First-principles data

With HSE06 (partly with r2SCAN force constants) + T-matrix and Boltzmann transport, we obtain for the point defect Se_C in 4H-SiC (P63mc, No. 186) (4H polytype, C(h) site, q = +2, no phonon-carrier scattering, defect concentration 1×10²⁰ cm⁻³, directionally averaged) (remark: the same calculation in r2SCAN missed its lab check on dopants that give free carriers) a lattice thermal conductivity κL at 300 K in the mass-only approximation for defect scattering of 202 W/(m·K).
Calculations on an O atom (neighbours Zn at 1.94 Å (which has 4 O), Zn at 1.95 Å (5 O), Zn at 1.97 Å (4 O), In at 2.08 Å (6 O)) in amorphous In-Ga-Zn-O (In:Ga:Zn = 1:3:6) (pristine structure from quench run 2, 1 eV line broadening, absolute energy scale set by the measured peak of ZnO) with LAK with a full core hole on r2SCAN geometries (remark: not checked against measurements; a learned potential made the glass) yield a X-ray absorption cross-section σ at O K-edge peak 1 of 2 of 1.01 Mb and an O K-edge absorption cross section at the 2nd of 2 peaks of 0.97 Mb.